Computed values

When the initial uptake of tetrakis(dimethylamido)hafnium after the inhibitor aniline (100 Pa; a layer with a one-molecule gap in each cell wherever it stays) on pristine W(110) compared to a-InGaZnO$_4$ with a surface OH density of 6.9 per nm² (precursor partial pressure 10 Pa) is calculated with transition-state theory on rev-vdW-DF2//r²SCAN+rVV10 (no better than guessing on published processes) (remark: this method missed its lab check on sticking probabilities; first steps on ideal surfaces, not a film's selectivity; one patch of a glass that a learned potential made; the slab has a lower form; this approach missed its lab check on selectivity; uptake on InGaZnO4 may be too low; uptake on W(110) may be too high), the log10 of the uptake rate on W(110) over that on InGaZnO4 (150 °C) is 13.5.
When gaseous AsH2(NEt2) (name: (diethylamino)arsine) is calculated with r²SCAN-D4//ωB97X-D3(BJ) (remark: not checked against measurements; the ion is at best metastable), the adiabatic ionization energy is 7.27 eV, the adiabatic electron affinity is -0.31 eV and the anion vertical detachment energy is 0.99 eV.
We ran HSE06 on Na substituting for Sb (Na$_\text{Sb}$) in orthorhombic Sb$_2$Se$_3$ (Wyckoff position 4c, coordinated by 6 Se at an average distance of 2.95 Å) and found that its transition level above valence band (0/-2) is 0.45 eV and its transition level below conduction band (0/-2) is 1.01 eV.
We ran r2SCAN on the basal 90° Shockley partial in InN in P63mc (Burgers vector 1/3⟨1-100⟩, line along ⟨11-20⟩, glide plane (0001), core structure: glide set, with the double-period reconstruction, dipole array with cores 17 Å apart) (remark: not checked against measurements; the cell has little or no gap, so it may not be converged) and found that its smallest bond angle (at the N core) is 87 degrees and its largest bond angle (at the N core) is 135 degrees.
We ran r²SCAN+rVV10 on Br-substituted m-ZrO$_2$(-111), initially bare, with 6.8 O per nm² removed and 2 Br added for each (periodic surface cell, 1.33 nm² in area) (remark: a rebuilt layer, which a real surface needn't reach) and found that its highest occupied level of the slab (relative to vacuum) is -7.21 eV and its lowest unoccupied level of the slab (relative to vacuum) is -4.34 eV.
We ran transition-state theory on HSE06-D3(BJ)//r²SCAN+rVV10 on tricarbonyl(1,3-cyclohexadiene)ruthenium adsorbed on dimerized Si(100)-(2×1) surface saturated with one H atom per dimer atom (1.18 nm² of surface per supercell) (remark: not checked against measurements) and found that its log10 of the rate constant of molecular desorption in s⁻¹ (150 °C) is 11.8 and its log10 of the rate constant of molecular desorption in s⁻¹ (250 °C) is 12.9.
We ran HSE06 ΔSCF on an O atom (bonded to 1 Hf at 1.92 Å and 2 La at 2.28 to 2.33 Å; 0.9 Å into the amorphous HfO2 from the interface) in a stack of a-La$_2$O$_3$ on a-HfO$_2$ (remark: atoms' shifts narrowly missed their lab check; one small model of the interface; includes this model's interface dipole) and found that its core-level O 1s binding-energy shift (relative to the mean line inside the amorphous La2O3) is 0.72 eV.
When the reaction MoO2Cl2 → MoO2Cl* + Cl* at a full inhibitor layer of pyridine (bound by pyridine → C5H4N* + ½ H2; 4.7 per nm²) on bare W(110) (1.48 nm² cell) is calculated with optB88-vdW//r²SCAN+rVV10 (remark: not checked against measurements; other bonds change too; the inhibitors move aside, over an unknown barrier), the reaction energy (from the separated reactants to the adsorbed products) is -1.55 eV.
We ran LAK on r²SCAN geometries on an In atom (bonded to 6 O at 2.10 to 2.37 Å) in In-Ga-Zn oxide (amorphous, 2:1:1 metal atomic ratio) (defect-free quenched configuration #5) (remark: such values missed their lab check, which had only other elements; a learned potential made the glass) and found that its quadrupole coupling C_Q of ¹¹⁵In is -224 MHz.
We ran scalar-relativistic r²SCAN on an isolated pair of neutral Cl and Zr atoms (lowest electronic state found, positive if the Zr end is positive) and found that its dipole moment (2 Å apart) is 2.55 D.
When gaseous GeF2Cl (name: chlorodifluorogermyl radical) is calculated with ωB97M-V//ωB97X-D3(BJ), the Ge 4s share of the extra electron's orbital in the relaxed anion is 33 %, the Cl 3p share of the extra electron's orbital in the relaxed anion is 26 %, the Ge 4p share of the extra electron's orbital in the relaxed anion is 21 %, the F 2p share of the extra electron's orbital in the relaxed anion is 18 % and the root-mean-square radius of the extra electron's orbital in the relaxed anion is 1.9 Å.
When a C atom (in C7H11HfN; bonded to 3 H and N; one of 2 alike) of the adsorbed product of the step O-H* + O-Hf(C5H5)(NMe2)2* → (O)2Hf(C5H5)(NMe2)* + HNMe2 (earlier: HfCp(NMe2)3 binds at O-H and loses NMe2 as HNMe2) on hydroxyl-covered monoclinic HfO$_2$(-111) with OH densities of 2.3 nm⁻² (terminal) and 2.3 nm⁻² (bridging) (adsorbed at an areal density of 0.76/nm²) is calculated with PBEsol ΔSCF on r²SCAN+rVV10 geometries (remark: not checked against measurements; the product may have lower forms), the core-level C 1s binding-energy shift (relative to C bonded to 3 H and N in gaseous HfCp(NMe2)3) is -0.42 eV.
When an added chlorine atom in amorphous Ta$_{36}$Si$_{14}$N$_{50}$ (in one cell, at the most stable site, with nearby atoms Ta 2.49, Si 2.63, N 2.67, N 2.73, N 2.74, N 2.78, Ta 2.79, N 2.83, N 2.84, Ta 2.84 Å away) is calculated with r2SCAN (remark: a learned potential made the glass), the vibrational frequency of Cl in the fixed host (lowest of three modes) is 217 cm⁻¹, the vibrational frequency of Cl in the fixed host (middle of three modes) is 269 cm⁻¹ and the vibrational frequency of Cl in the fixed host (highest of three modes) is 324 cm⁻¹.
We ran PBE0-D3(BJ)/SMD//B3LYP-D4 on SiCl(OH)$_2$-Cl + H$_3$O⁺(aq) (acid hydrolysis, Si–Cl cleavage) (3 extra explicit H2O, [etchant] = 1 M, associative pathway) (remark: this method missed its lab check; probably too high, as the hydronium must stay beside the bond) and found that its Gibbs energy barrier at 25 °C (largest rise from the reactants or any minimum reached first) is 69.8 kJ/mol and its log10 of the Eyring rate per bond in s⁻¹ (25 °C, 1 mol/L of etchant) is 0.6.
When a Zn atom (bonded to 3 O; 3.88 Å from the defect) at an O vacancy holding one H (charge -1; as H on metal; the missing O was bonded to 1 Ga and 2 Zn; nearest metals Zn at 1.6 Å, Ga at 1.7 Å, Zn at 2.1 Å, Zn at 2.8 Å and Zn at 3.7 Å) in amorphous InGaZnO4 of low density (5.24 g/cm³) is calculated with LAK on r²SCAN geometries (remark: such values missed their lab check; a learned potential made the glass; it may ionize in a larger cell; metals trap two of the electrons, and in HSE06 such forms are almost never as stable as charge +1), the quadrupole coupling C_Q of ⁶⁷Zn is 52.4 MHz.
We ran r²SCAN + T-matrix and Boltzmann transport on Sb substituting for As (Sb$_\text{As}$) in c-BAs (with 1 × 10²⁰ cm⁻³ of charge-neutral defects) (remark: this method missed its lab check) and found that its reduction of the lattice thermal conductivity at 300 K is 85 % and its added thermal resistivity at 300 K is 3.8 m K/kW.